Calculated properties

Al8Mo3 in C2/m, interstitial O next to a vacancy of Al, vacancy on the 4i Al site whose nearest neighbor is Al at 2.68 Å, cell with β = 101° by RPBE + defect scattering theory (remark: not checked against measurements; only the initial slope, as a whole at.% may add far less; may not be converged with the cell's size) -> direction-averaged residual resistivity per atomic percent in the dilute limit 2070 μΩ cm per at.%
m-Hf0.5Zr0.5O2 (001) slab in vacuum (P21/c, 6 cation layers), Hf and Zr in alternate planes, 2×1 cell, bare, doped with 1 Y for Hf and 1 interstitial H per 53 Å² cell, dopants in the outermost cation layer at the face with the lower vacuum level before doping by one-shot HSE06 on r²SCAN+rVV10 orbitals and geometries (remark: not checked against measurements; the k-mesh can miss a band edge) -> vacuum level minus VBM at the face whose vacuum level was higher before doping 8.86 eV, ionisation energy at the face with the lower vacuum level before doping 7.66 eV, χ, face with the higher vacuum level pre-doping 3.26 eV, electron affinity at the face with the lower vacuum level before doping 2.06 eV, calculated E_gap (counting any surface states) 5.61 eV
gaseous BaBr, name: barium monobromide by binary-encounter-Bethe (BEB) theory on G0W0 levels//ωB97X-D3(BJ) (remark: not checked against measurements; too low, as an outer core shell is left out) -> electron ionization (EI) cross-section peak energy 38 eV
atomic S on the Si-terminated IrSi(011) surface, axes b < a < c, 1.3 S atoms/nm², most stable site by rev-vdW-DF2 -> signed vertical distance of S above the clean slab's top atoms 1.15 Å, nearest-neighbor S–Si distance 2.18 Å, nearest-neighbor S–Ir distance 2.42 Å, atoms-in-molecules (AIM) charge of sulfur -0.69 e
amorphous Ga-Zn-O with Ga:Zn = 5:1, Zn atom (bonded to 4 O at 1.97 to 2.04 Å), sample 6, generated by quenching, no defect introduced by LAK on r²SCAN geometries (remark: such values missed their lab check; a learned potential made the glass) -> ⁶⁷Zn C_Q 16.1 MHz
Si in Fd-3m, interstitial Ca at the 30° Shockley partial, Burgers vector 1/6⟨112⟩, line along ⟨110⟩, glide plane (111), core structure: glide set, with its core atoms paired along the line, one defect per 15.4 Å of line by DFT (r2SCAN) (remark: this method missed its lab check) -> dislocation binding energy of the defect with charge +2, positive if attractive 2.57 eV
transition state for gas-phase ligand exchange between TaH2I3 and SiH4 to give TaH3I2 and SiH3I, reaction path with spin multiplicity 1 by ωB97X-D3(BJ) -> d(Ta–I) of the breaking bond 2.83 Å, Mayer bond order for the Ta-I bond being cleaved 0.63, d(Si–H) of the breaking bond 1.68 Å, Mayer bond order for the Si-H bond being cleaved 0.44, Ta···H separation in the nascent bond 1.85 Å, Mayer bond order (MBO) of the Ta–H bond being formed 0.44
interstitial O near the interface of amorphous Al2O3 on amorphous InGa3Zn2O8, 2.2 Å into the amorphous InGa3Zn2O8 from interface 1, bonded to 1 Al + 1 In + 1 Zn at charge +2, bonded to 2 Al + 1 Ga + 1 Zn at charge -2 by TASK (remark: one site in one model; a metastable level in HSE06; includes a wider rearrangement of the stack; not converged with the cell's size; its depth differs with its charge; the same calculation in HSE06 missed its lab check) -> (0/-1) charge transition level above the a-InGa3Zn2O8 VBM 1.49 eV
gaseous SnCl2(NH2)2, name: diamidodichlorotin by binary-encounter-Bethe (BEB) theory on G0W0 levels//ωB97X-D3(BJ) (remark: not checked against measurements) -> electron ionization (EI) cross-section peak energy 70 eV
TiN (titanium(III) nitride) in #225, close-packed A-type ledge, whose riser is a square microfacet, on the (111) face (titanium termination), single-height step on vicinal (223) with 12.0 Å wide terraces, no reconstruction, PBEsol lowest-energy edge at midpoint chemical potentials, minimum coordination number 3 at N, 1.3 extra N atoms per repeat unit with respect to the bulk and terraces by DFT-PBEsol (remark: such dipoles came out smaller than the few measured ones) -> step dipole moment per repeat unit (positive when it reduces the work function) 0.341 D
product complex of the gas-phase ligand exchange ZnCl2 + Al(N(CH3)2)3 → Zn(N(CH3)2)Cl + Al(N(CH3)2)2Cl, spin multiplicity 1 by ωB97M-V//ωB97X-D3(BJ) (remark: not checked against measurements) -> enthalpy relative to the separated reactants at 298 K -193.3 kJ mol⁻¹
α-cristobalite SiO2(101) with 4.9 Q³ silanols/nm², Fe atom (in FeHS; bonded to S, and to 2 O of the surface) of the adsorbed product of the step O-Fe(C5H5)* + H2S → O-Fe(SH)* + CpH (earlier: FeCp2 binds at O-H and loses Cp as CpH), adsorbed at an areal density of 0.61/nm² by r²SCAN ΔSCF on r²SCAN+rVV10 geometries (remark: not checked against measurements; the product may have lower forms; about the mean of a spin-split line; functionals disagree widely; less sure for a transition metal in a compound) -> initial-state part of the Fe 2p3/2 shift (relative to Fe bonded to 10 C in gaseous FeCp2) 2.11 eV
BN (boron nitride) in #216, defect pair of a magnesium substitutional on boron and a carbon substitutional on boron, charge +1, spin 1/2, about Cs symmetry, nucleus: B with 4 N at 1.52 to 1.57 Å, 1.52 Å from the atom with the most spin by r²SCAN on HSE06 geometries (remark: in a test radical the isotropic part was over 25% off the all-electron value) -> isotropic ¹¹B hyperfine coupling constant -15.4 MHz, dipolar hyperfine coupling T of ¹¹B (A∥ = a_iso + 2T) 0.88 MHz
(111)-oriented bixbyite In2O3 with a clean surface, ligand transfer O* + MoF6 → O-MoF5* + F*, which hands F to a top In atom (originally bonded to 5 O), simulation cell with a 1.78 nm² cross-section parallel to the surface by HSE06-D3(BJ)//r²SCAN+rVV10 (remark: not checked against measurements; a higher saddle may lie on the way; the ligand ends on another atom) -> reaction barrier with respect to the adsorbed reactant 0.19 eV, apparent activation barrier relative to the separated reactants -1.65 eV, reverse barrier 0.45 eV, overall activation energy, taken as the largest climb from any state to a later one 0.19 eV
CH3 on silicon-terminated tetragonal MoSi2(112) with a pre-existing N(CH3)2 coverage of 4.0 per nm², 1.24 nm² of surface per periodic cell by rev-vdW-DF2 -> Bader net charge Q_ads -0.65 e, change in work function due to adsorption -0.02 eV, highest-frequency harmonic mode of the adsorbate 3041 cm^-1
wurtzite aluminium nitride, defect pair of a hydrogen interstitial defect and a magnesium substitutional on aluminum, -1 charge state, S = 1/2, symmetry close to Cs by hybrid DFT (HSE06) (remark: this charge is never the stable one) -> N↑ − N↓ summed over all Al atoms 0.08 electrons, N↑ − N↓ summed over all H atoms 0.53 electrons, N↑ − N↓ summed over all Mg atoms 0.00 electrons, N↑ − N↓ summed over all N atoms 0.40 electrons
formation of cyclo[CH2CH2CH2CHCH]* and H* from cyclo[CH2CH2CH2CH2CH]* on the RuAl(110) facet with Al/Ru termination by harmonic transition-state theory on optB88-vdW//rev-vdW-DF2 (remark: the same calculation in rev-vdW-DF2 missed its lab check on barriers) -> log₁₀ of the forward rate constant kf (s⁻¹) at 200 °C 12.9, log₁₀ of the forward rate constant kf (s⁻¹) at 300 °C 12.9, log₁₀ of the forward rate constant kf (s⁻¹) at 400 °C 13.0, log10 of the backward rate constant in site⁻¹ s⁻¹ at 300 °C and unit coverages 8.0
the first transition state in the aqueous cleavage of the Si-N bond of Si(OH)F2-NHSiH3 (a cluster model of silicon nitride) by H3PO4 with H3O⁺, 3 further explicit waters, etchant at 1 mol/L, its parts already together, associative path; at this point: Si-O forms by B3LYP-D4/C-PCM -> d(Si–N) for the bond to the leaving group 1.685 Å, magnitude of the imaginary frequency ν‡ 114 cm^-1, interatomic distance r(Si-O) for the developing bond 2.373 Å, attack angle relative to the bond to the leaving group 81 °
bare NiAl(110), intact adsorbed WCl6, coverage 1.08 per nm² by r²SCAN on r²SCAN+rVV10 geometries (remark: partly dissociated, with a bond stretched by over 18%; may be in another magnetic state; at best metastable, as a reacted form is lower) -> WF after adsorption 5.59 eV
CaO (burnt lime) in #225, tensile axis ∥ [100], all other σij = 0 by DFT (r2SCAN) -> separation of the calcium–oxygen neighbours most extended by the load at 0% applied tensile strain 2.396 Å, separation of the calcium–oxygen neighbours most extended by the load at 1% applied tensile strain 2.420 Å, separation of the calcium–oxygen neighbours most extended by the load at 2.5% applied tensile strain 2.456 Å, separation of the calcium–oxygen neighbours most extended by the load at 5% applied tensile strain 2.516 Å, separation of the calcium–oxygen neighbours most extended by the load at 7.5% applied tensile strain 2.576 Å
polar orthorhombic (Pca21) Hf0.5Zr0.5O2 with Y on 3.12% of the cation sites and H on 1.56% of the anion sites, stress-free, one quasi-random Zr16Hf15YO63H cell, uniform polarization reversal with oxygen crossing the cation planes, through Pbcm by DFT (LDA) (remark: not checked against measurements) -> polarization reversal barrier 142.6 meV per formula unit, energy of the polarization-reversed state with respect to the starting state, for a fixed dopant arrangement 0.6 meV per formula unit, half the switched polarization along c 66.4 μC/cm²
3C-gallium monophosphide, iodine substitutional on phosphorus by hybrid DFT (HSE06) (remark: a charge may not be stable) -> (2+/+) double donor level above the valence band 1.75 eV, (2+/+) double donor level below the conduction band 0.51 eV, (+/0) donor level above the valence band 1.80 eV, (+/0) donor level below the conduction band 0.46 eV
baddeleyite (zirconium(IV) oxide), defect pair of a scandium substitutional on zirconium and a lanthanum substitutional on zirconium, charge -1, spin 1/2, about C1 symmetry, nucleus: Zr with 7 O at 2.02 to 2.37 Å, 2.09 Å from the atom with the most spin by PBEsol on HSE06 geometries (remark: this charge is never the stable one; the isotropic part lacks core polarization) -> anisotropic component (A∥ − A_iso)/2 of the ⁹¹Zr hyperfine tensor -0.74 MHz
gas-phase reaction IrCp(CO)(NCMe) → IrCp(CO) + MeCN, NCMe: acetonitrile by a collision-limit estimate on ωB97M-V//PBE0-D3(BJ) (remark: not checked against measurements; a ground state's spin is unsure) -> log10 of the upper limit to the high-pressure-limit rate constant (s⁻¹) at 200 °C 2.2